Calculated properties

Hf-Rh-Cu-Al compound Hf3RhCu2Al3 (P31m), neutral rhodium antisite on the aluminum site, 54-atom supercell, referenced to the pure elements / GGA-PBEsol / formation energy: 0.76 eV
silver zinc phosphate (I-4), substitutional tin on the phosphorus site, 1/5 substitution / r2SCAN meta-GGA / net spin moment of the cell: 1 μB / largest spin moment on one atom: 0.127 μB
BaMnCO3F2 (P63/m), substitutional hydrogen on the oxygen site, 1/18 substitution / PBEsol+DMFT / largest lasting moment of a d shell in the paramagnet: 4.893 μB / largest instantaneous moment of a d shell: 4.903 μB
LiTa3O8 (P21/c) / vdW-DF-cx / mean electron effective mass: 1.78 electron masses